Simulation summary

When zinc sulfate (F4̄3m) (at 6 GPa) is calculated with DFT (PBE) (remark: doubtful), the harmonic mean of the directional hole effective masses is 8.026 m0. When Al₃In₂P₂As₃ (Imm2) is calculated with DFT (PBEsol), the harmonic mean of the directional hole effective masses is 0.197 m0, the VRH shear modulus G is 35.77 GPa, the polycrystalline Young's modulus (Hill) is 91.76 GPa, the Hill-averaged Poisson ratio is 0.283 and the calculated Vickers hardness (empirical relation) is 5.401 GPa. When Sb₂Ga₂P₃As (Pm) is calculated with r2SCAN meta-GGA, the harmonic mean of the directional hole effective masses is 0.635 m0. When HfGe4SiN8 (C2/m) is calculated with DFT (PBEsol), the harmonic mean of the directional hole effective masses is 0.431 m0. We ran DFT (PBE) on Zr₂HfBa₃O₉ (Cmmm) (remark: doubtful) and found that its harmonic mean of the directional hole effective masses is 1.201 m0. We ran revPBE on α-sodium aluminate (remark: doubtful) and found that its harmonic mean of the directional hole effective masses is 2.329 m0. When a sheet of Ge2S3Se (on the lattice of Sn2S3Se) is calculated with DFT (PBE) (remark: doubtful), the harmonic mean of the directional hole effective masses is 0.568 m0. When GeSi₂O₆ (C2) (under uniaxial strain of +1.2% in the [001] direction) is calculated with DFT (PBEsol) (remark: doubtful), the harmonic mean of the directional hole effective masses is 3.640 m0. When Be₃HgMgS₅ (R3m) is calculated with DFT (PBEsol), the harmonic mean of the directional hole effective masses is 0.749 m0. We ran GLLB-SC on zirconia (P4₂/nmc) (remark: doubtful) and found that its harmonic mean of the directional hole effective masses is 2.047 m0. When Na₂Si₂Se₅ (Cmcm) (-0.75% isotropic strain within the (100) plane) is calculated with DFT (PBEsol), the harmonic mean of the directional hole effective masses is 0.838 m0, the E_strain is 0.405 meV atom⁻¹ and the mean in-plane stress (negative in compression) is -0.212 GPa. We ran DFT-LDA on CSnO₄ (C2) and found that its harmonic mean of the directional hole effective masses is 2.602 m0. When Zn₂Cd₂STe₃ (Cm) is calculated with DFT (PBEsol), the harmonic mean of the directional hole effective masses is 0.159 m0. When titanium dioxide (P6₂22) is calculated with r2SCAN meta-GGA (remark: doubtful), the harmonic mean of the directional hole effective masses is 1.735 m0. Measurements on TiO2 (anatase, I41/amd) find a hole mass of 0.8 m_e (298 K). When ZnCd₂Se₃ (I4̄m2) (-3% isotropic strain within the (001) plane) is calculated with DFT (PBE), the harmonic mean of the directional hole effective masses is 0.154 m0, the E_strain is 8.775 meV atom⁻¹ and the mean in-plane stress (negative in compression) is -1.641 GPa. We ran DFT (PBEsol) on MgPbAl4O8 (F-43m) (on the lattice of MgCdAl4O8) (remark: doubtful) and found that its harmonic mean of the directional hole effective masses is 1.827 m0. When quartz (silica) (P3₂21) ((0001) in-plane biaxial strain of +1%, no out-of-plane cell relaxation) is calculated with PBE+D4 (remark: doubtful: the differences between the cells may be largely numerical noise or rounding), the harmonic mean of the directional hole effective masses is 3.229 m0. We ran PBE+SOC on a 2D sheet of Bi₂SSeTe and found that its harmonic mean of the directional hole effective masses is 0.114 m0. When Al₂Ga₄SbPAs₄ (C2) is calculated with DFT-LDA, the harmonic mean of the directional hole effective masses is 0.109 m0. When Al₂YLaO₆ (I4̄2m) (under uniaxial strain of -3% in the [001] direction) is calculated with optB86b-vdW (remark: doubtful), the harmonic mean of the directional hole effective masses is 2.132 m0. We ran mBJ on cubic BaTiO3 (Pm-3m) (remark: doubtful) and found that its harmonic mean of the directional hole effective masses is 1.329 m0. We ran DFT-LDA on InScZnO4 (R3m) (+1% biaxial strain in the (0001) plane) (remark: doubtful) and found that its harmonic mean of the directional hole effective masses is 2.139 m0. We ran DFT (PBE) on Zn₂SeTe (P3m1) (-1% isotropic strain within the (101̄0) plane) and found that its harmonic mean of the directional hole effective masses is 0.203 m0, its E_strain is 1.684 meV atom⁻¹ and its mean in-plane stress (negative in compression) is -0.940 GPa. We ran r2SCAN meta-GGA on AlGa₄P₂As₃ (I4̄m2) and found that its harmonic mean of the directional hole effective masses is 0.195 m0.